When Ga$_2$In$_2$P$_3$As [#35] is calculated with GW (G0W0 from PBE), the calculated band gap is 1.0 eV.

When the (0001) surface of alpha-Ga2O3 [R-3c] (4.5 Å film) is calculated with PBE+D3(BJ), the ionization potential (IP) is 6.2 eV.

We ran PBEsol on a substitutional In impurity at the Sn site in ζ′-SnAu$_5$ (1/4 substitution) (remark: doubtful) and found that its energy of substitution is -0.1 eV.

When Al substituting for Sn (next to 6 S) in Sn3S4Se2 [P-3m1] (1 in 12) is calculated with LDA (remark: doubtful: it includes the strain energy of another functional's geometry), the energy of substitution is -0.7 eV.